Simulation summary

| formula | symmetry | system | method | remark | result | expt. |
|---|---|---|---|---|---|---|
| Al9Mn2Ba | #191 | - | optB88-vdW | doubtful: it includes the strain energy of another functional's geometry | formation enthalpy -0.29 eV per atom | - |
| Al3Cu2 | #164 | Ag dopant on an Al site (11-fold site), substitution level 1/18 | r²SCAN+SOC | - | N(E) within ~0.4 eV of E_F 0.235 states/eV per atom | - |
| Co3Ru | #187 | (11-20) slab, 7.7 Å thick film | r2SCAN | - | N(E) within ~0.2 eV of E_F 0.927 states/eV per atom; near-E_F spin polarization -27.94 %; highest spin magnetic moment among all atomic sites 2.025 μB | - |
| Pt7ZrGe2 | #139 | (100) slab, 8.0 Å thick film | r2SCAN | - | mean nearest-neighbour distance 2.551 angstrom; film thickness measured between the outermost atomic centers 6.377 angstrom; smallest interatomic separation 2.473 angstrom | - |
| Zn14AgHf | #38 | neutral Ag on the Zn site (next to 11 Zn), 32-atom cell, chemical potentials of the pure elements | r2SCAN | - | formation energy -0.07 eV | - |
| AgSbS | Pnma | (100) surface, 12.3 Å film | HSE06 | - | computed min. direct gap 1.399 eV | - |
| Co2GdB2 | #139 | - | HISS | - | net magnetic moment μ 1.39 μB per atom | saturation moment per atom 1.28 μB |
| L12 Cu3Pd | #221 | Ru dopant on a Cu site, substitution level 1/24 | r²SCAN-L | - | N(E) within ~0.4 eV of E_F 0.455 states/eV per atom; highest spin magnetic moment among all atomic sites 0.000 μB | - |
| HgSrO2 | - | thin (11-20)-oriented layer, ~12 Å thick, outermost Hg replaced by Zn | PBEsol | - | computed min. direct gap 2.420 eV | - |
| Sc6Mg2C | #225 | neutral N interstitial, cell size N_atoms = 36 | HSEsol | doubtful: the average over energy may be far from the value at the Fermi level itself, and can even change the other way | N(E) within ~0.4 eV of E_F 0.646 states/eV per atom | - |
| Ga4N3As | #8 | - | PBEsol | - | cell volume per atom 13.8 Å^3/atom | - |
| NbRh3 | Pm-3m | (311) surface, 4.6 Å film | LDA | doubtful: it includes the strain energy of another functional's geometry | surface energy per unit area 3.28 J/m2 | - |
| GeSSe | #25 | - | r²SCAN+D3(BJ) | - | formation enthalpy -0.34 eV per atom | - |
| NbPd2Al | P4/mmm | Ge substituting for Al, 1 in 8 | MS-B86bl | doubtful: the average over energy may be far from the value at the Fermi level itself, and can even change the other way | N(E) within ~0.4 eV of E_F 0.613 states/eV per atom | - |
| CuZr5Sb3 | #193 | Na dopant on a Zr site (8-fold site), substitution level 1/20 | HSE06 | - | energy of substitution 1.77 eV | - |
| Zn5HgSe6 | #1 | Al dopant on a Zn site (site 1 of 5), substitution level 1/20 | PET-MAD-S 1.6 (machine-learned potential) | - | energy of substitution -0.26 eV | - |